DFT results

Within rev-vdW-DF2, the band of the Si-H stretch of SiH2 bonded to two O (2 modes per cell) at the reacting site after the step O-SiH2(NHtBu)* + H2O → O-SiH2(OH)* + tBuNH2 (earlier: SiH2(NHtBu)2 binds at O-H and loses NHtBu as tBuNH2) on amorphous InGaZnO4 with 6.9 OH/nm² (1.2 nm² cell) (remark: such values missed their lab check in r2SCAN+rVV10; one small patch, and a learned potential made the glass; the product may have lower forms) is found to have an intensity-weighted harmonic frequency ΣI_iω_i/ΣI_i of 2158 cm^-1.
The band of the bend of OH bonded to Si (the higher in wavenumber of 2 such; one mode per cell) at the reacting site after the step O-Ru(EtCp)* + N2H4 → O-Ru(NHNH2)* + EtCpH (earlier: Ru(EtCp)(dmpd) binds at O-H and loses dmpd as Hdmpd; dmpd = 2,4-dimethylpentadienyl) on (101) surface of α-cristobalite SiO2 with 4.9 Q³ silanols/nm² (1.6 nm² cell) was studied in r²SCAN+rVV10 (remark: such values missed their lab check in r2SCAN+rVV10; the product may have lower forms), where its harmonic wavenumber equals 1257 cm^-1 and its harmonic wavenumber with deuterium substituted for hydrogen equals 900 cm^-1.
The band of the in-plane vibration of H bonded to three Ru (the 2nd highest in wavenumber of 3 such; one mode per cell) at the reacting site after the step SiH2Cl* → SiH2* + Cl* (earlier: SiH2Cl2 dissociates at its bond to Cl) on uncovered (0001) face of ruthenium (1.0 nm² cell) was studied in r²SCAN+rVV10 (remark: such values missed their lab check in r2SCAN+rVV10; two H had left the Si atom beforehand, which the equation doesn't show; the product may have lower forms), where its harmonic wavenumber equals 863 cm^-1 and its harmonic wavenumber with deuterium substituted for hydrogen equals 610 cm^-1.
Within DFT-PBEsol, the band of the Mo-Cl stretch of Cl bonded to Mo (3 modes per cell) at the reacting site after the step O-H* + MoCl5 → O-MoCl4* + HCl on hydroxylated α-Al2O3(0001), with 15.3 bridging OH per nm² (1.4 nm² cell) (remark: such values missed their lab check in r2SCAN+rVV10; the product may have lower forms; less sure, as it couples to atoms that were held) is found to have an intensity-weighted harmonic frequency ΣI_iω_i/ΣI_i of 353 cm^-1.
Within DFT-PBEsol, the band of the Ge-Si stretch of SiH bonded to two Cl and Ge (one mode per cell) at the reacting site after the step SiH2Cl2(g) → SiHCl2* + H* (at neighbouring atoms of two dimers in one row (bare Ge and bare Ge)) on (2×1) reconstruction of clean Si(001) (2.4 nm² cell) (remark: the product may have lower forms) is found to have a harmonic wavenumber of 341 cm^-1.